Calculated properties

In5GaSe4S2 (No. 8); r2SCAN+D3(BJ); average layer spacing d_avg 8.315 angstrom
bismuth arsenide (No. 160); r2SCAN+rVV10 (remark: doubtful: the gap is so narrow that the bands may be crossed or inverted); calculated bandgap energy 0.13 eV
beta-hafnium nitride iodide; PBE+D3(BJ); orientationally averaged effective hole mass (harmonic average) 0.538 m_e
L12 PdAu3, (111)-oriented surface, 4.7 Å film; DFT (PBE) (remark: doubtful); average DOS within approximately ±0.2 eV of the Fermi level 0.578 states/eV per atom
Ga8SeS7, sheet; HSE06@PBE (remark: doubtful); electron affinity χ 3.41 eV
Th2AsPTe2 (No. 115); DFT (PBEsol); bulk modulus B0 86 GPa
cubic perovskite barium ruthenium trioxide; hybrid DFT (HSE06); largest on-site spin moment 1.273 μB
wurtzite SiGe (No. 186), (11-20)-oriented surface, 5.9 Å film, hydrogen-capped; PET-MAD-S 1.6 (machine-learned potential); surface formation energy with respect to the bulk and H2 molecules 0.319 J m⁻²